We ran DFT-HSE06 on neutral antisite In on the As sublattice (In_As) (site 2 of 2) in InGaAs2 in C222 (simulation box of 24 atoms) and found that its calculated energy gap between occupied and unoccupied states is 0.000 eV, its total magnetic moment per cell is 0.000 μ_B and its maximum site-projected spin moment is 0.000 μ_B.
When a neutral Mn vacancy (V_Mn) in Sr2MnSi2O7 in P-42_1m (simulation box of 48 atoms) is calculated with DFT-PBEsol, the calculated energy gap between occupied and unoccupied states is 0.230 eV.
When a substitutional Sb impurity at the Sn site (Sb_Sn) (site 3 of 3) in TiSn3S6Se2 in P3m1 (sublattice concentration 1/12) is calculated with HSE06+D3(BJ), the calculated energy gap between occupied and unoccupied states is 0.000 eV.
When neutral antisite Al on the Mg sublattice (Al_Mg) in Mg2Al2Se3Te2 in P-3m1 (simulation box of 36 atoms) is calculated with HSE06+D3(BJ), the calculated energy gap between occupied and unoccupied states is 0.000 eV.
When a substitutional W impurity at the Co site (W_Co) in Mn2CoAl in F-43m (12.5% W doping) is calculated with r²SCAN+rVV10 (remark: doubtful), the calculated energy gap between occupied and unoccupied states is 0.000 eV.
We ran vdW-DF-C09 on a substitutional As impurity at the N site (As_N) (5-fold site) in Mg2ZnBN3 in P6_3/mmc (16.7% As doping) and found that its calculated energy gap between occupied and unoccupied states is 0.000 eV.
We ran GW (G₀W₀@r²SCAN) on a substitutional Sb impurity at the Hg site (Sb_Hg) in MgHgZnS3 in C2 (sublattice concentration 1/5) and found that its calculated energy gap between occupied and unoccupied states is 1.150 eV.
We ran DFT-HSE06 on a substitutional Br impurity at the Te site (Br_Te) (4-fold site) in K2Te5 in C2/m (sublattice concentration 1/20) and found that its calculated energy gap between occupied and unoccupied states is 0.000 eV.
When Ge substituting for Si in Si in Ia-3 (1 in 64) is calculated with GFN1-xTB (tight binding), the calculated energy gap between occupied and unoccupied states is 0.000 eV.
We ran DFT-HSE06 on a substitutional Sb impurity at the Ge site (Sb_Ge) (site 6 of 8) in Ge8S3SeTe4 in Cm (6.25% Sb doping) and found that its calculated energy gap between occupied and unoccupied states is 0.000 eV.
We ran rVV10 on a substitutional W impurity at the As site (W_As) in Ag3AsSe4 in Pmn2_1 (sublattice concentration 1/4) and found that its calculated energy gap between occupied and unoccupied states is 0.000 eV.
We ran DFT-HSE06 on neutral antisite Hg on the Cd sublattice (Hg_Cd) (next to 1 Se and 3 Te) in Cd2Hg2Se3Te in P3m1 (simulation box of 32 atoms) and found that its calculated energy gap between occupied and unoccupied states is 0.068 eV.